First-principles data

Compound  Space group  Case  Method  Result
In2Al2P3As  Pm  -  HSE06@PBE  calculated bandgap 1.69 eV
InYN2  #123  under biaxial strain of +2% in the (001) plane, other dimensions fixed  r2SCAN  DOS at the Fermi level 0.010 states/eV per atom; strain energy 12.15 meV/atom; average in-plane stress (tensile positive) 7.011 GPa
Al5PtCo  #8  -  PBEsol  crystallographic density D_x 6.485 g cm⁻³; average nearest-neighbor distance 2.529 Å; unit-cell parameter a 8.800 Å; b lattice parameter 2.801 Å; lattice parameter c 8.093 Å; β (conventional cell) 93.16 °
Ti  Fm-3m  -  PBE  DOS at the Fermi level 1.650 states/eV per atom; average v_F 3.583 10⁵ m/s